## WReS4, 2D form, +2% uniaxial strain in its plane, at right angles to a shortest lattice vector, other dimensions held
r²SCAN results
DOS near E_F (about ±0.2 eV): 0.431 states/eV per atom

## hexagonal Ir2Cu3Al3 (space group P-6m2, no. 187)
PBE results
DOS near E_F (about ±0.2 eV): 0.420 states/eV per atom